Simulation summary

A neutral Ar interstitial in PtPdTe4 [P21/c] (24-atom cell, from the pure elements) was studied in r2SCAN meta-GGA (remark: doubtful), where its formation energy equals 4.8 eV. As4S3Se3 [Cm] was studied in PBEsol+D3(BJ) (remark: doubtful), where its CBM effective mass equals 0.16 m_e.